PbB₂O₃F₂ (P31m, no. 157), T = 600 K; r2SCAN meta-GGA; intragranular κ_lat along the a axis (grain size 100 nm) 4.6 W/m·K; lattice thermal conductivity along the b axis within a single 100 nm grain 4.6 W/m·K; lattice thermal conductivity along the c axis within a single 100 nm grain 1.2 W/m·K
SnSbBS4 (P21); r²SCAN+rVV10 (remark: without LO-TO splitting); top zone-centre optical mode 906 1/cm